DFT results

The point defect Br(O) in monoclinic hafnium dioxide (O sublattice position coordinated by 3 Hf atoms, mean separation 2.08 Å, total spin magnetization 1 μB (charge state +4), 0 μB (charge state +3)) was studied in DD-r2SCAN (remark: it has rearranged away from the named sites; one charge is never the lowest (negative U); such values missed their lab check), where its effective vibrational energy ħΩ of the charge +4 state along the +4/+3 configuration coordinate equals 23 meV, its E(q = +3, R_eq of q = +4) − E(q = +3, R_eq of q = +3) equals 1.30 eV, its S_HR in charge state +3, from the geometry of charge state +4 equals 44, its effective vibrational energy ħΩ of the charge +3 state along the +4/+3 configuration coordinate equals 25 meV and its luminescence band width at 0 K for capture of an electron by the defect with charge +4 equals 0.52 eV.